Relaxed structures from a DFT study of Ni on Al's site in In3AlAs4 (P-43m)

They can include metastable forms and reference structures, such as a clean host or a free molecule. Learned potentials proposed many of the starting structures, and made any amorphous part.

A periodic cell (Al5As24In18Ni, net moment 3 μB), relaxed in HSE06 with forces of up to 0.11 eV/Å left:
48
Lattice="-5.9727 -5.9727 5.9727 -5.9727 5.9727 5.9727 -5.9727 0 -11.9455" pbc="T T T"
As -7.407 1.449 -7.412
In -8.976 -2.998 -5.976
Al -5.979 0.009 -5.977
In -8.976 3.018 -5.997
As -10.571 -4.592 -4.604
As -7.411 -1.438 -4.554
As -10.501 1.44 -4.547
As -4.532 1.431 -4.539
In -11.931 -2.999 -3.017
In -5.969 -2.976 -2.993
In -8.95 0.002 -2.992
In -2.962 0.019 -2.97
In -11.922 2.986 -2.984
As -16.548 -1.358 -1.366
As -10.513 -1.432 -1.447
As -4.539 -1.421 -1.432
As -13.383 1.432 -1.432
As -7.397 1.434 -1.433
As -10.508 4.555 -1.434
In -8.961 -2.986 -0.011
Al -11.941 -0.003 -0.001
Al -5.968 0.007 0.013
Ni -0.029 -0.017 0.03
In -8.951 2.992 -0.004
As -13.378 -1.426 1.43
As -7.402 -1.442 1.432
As -1.438 -1.437 1.435
As -10.512 1.44 1.425
As -4.535 1.45 1.439
As -7.402 4.553 1.432
In -11.941 -2.98 2.98
In -5.977 -2.997 3.002
In -14.948 0.02 2.956
In -8.955 0.003 2.976
In -2.99 0.009 2.99
In -5.952 3.026 3.002
As -10.501 -1.431 4.536
As -13.38 1.437 4.523
As -7.398 1.442 4.527
As -7.345 -4.592 4.595
As -4.556 -1.427 4.552
In -8.935 -3.001 5.954
Al -11.95 0 5.957
Al -5.989 0.01 5.988
In -8.962 2.98 5.955
As -7.418 -1.428 7.414
As -10.525 1.43 7.408
In -8.979 -0.009 8.974

A periodic cell (Al5As24In18Ni, charge -1, net moment 2 μB), relaxed in HSE06:
48
Lattice="-5.9727 -5.9727 5.9727 -5.9727 5.9727 5.9727 -5.9727 0 -11.9455" pbc="T T T"
Ni -5.978 -0.008 -11.817
As -7.408 1.436 -7.437
In -8.928 -2.951 -5.972
Al -5.957 0.026 -6.005
In -8.983 3.007 -6.031
As -10.475 -4.512 -4.599
As -10.509 1.438 -4.558
As -7.37 -1.394 -4.547
As -4.524 1.426 -4.535
In -11.913 -3.001 -3.025
In -5.97 -2.979 -2.986
In -14.956 -0.044 -2.955
In -8.964 0.006 -2.994
In -2.947 0.027 -2.955
In -11.985 2.986 -3.021
As -10.519 4.543 -1.467
As -10.517 -1.43 -1.432
As -4.533 -1.43 -1.435
As -13.378 1.426 -1.436
As -7.397 1.429 -1.439
In -8.953 -2.987 -0.003
Al -11.952 0.003 0.001
Al -5.959 0.004 0.004
In -8.968 2.991 -0.024
As -13.385 -1.441 1.42
As -7.39 -1.438 1.432
As -10.511 1.434 1.428
As -4.538 1.444 1.433
As -7.422 4.519 1.434
In -11.941 -2.981 2.974
In -5.997 -3.018 3.02
In -14.94 0.033 2.952
In -8.953 -0.008 2.981
In -2.986 -0.035 2.959
In -5.936 3.016 3.01
As -10.509 -1.437 4.546
As -4.549 -1.425 4.538
As -13.368 1.419 4.541
As -7.404 1.436 4.525
As -7.34 -4.602 4.599
In -8.923 -3.016 5.946
Al -11.959 -0.022 5.991
Al -5.983 0.001 5.971
In -8.993 2.942 5.99
As -7.41 -1.429 7.409
As -10.537 1.397 7.423
As -7.449 4.503 7.363
As -10.575 -1.369 10.571
